First-principles data

* rhombohedral Ga2InB2As5 [R3m]: MACE-MPA-0 (machine-learned potential) (remark: without LO-TO splitting) ω_max(Γ) 454 1/cm
* orthorhombic AuS2Cl [C2221], +0.5% uniaxial deformation along [100]: rev-vdW-DF2 (remark: doubtful) directional harmonic mean hole mass ⟨1/m_h*⟩⁻¹ 0.795 m0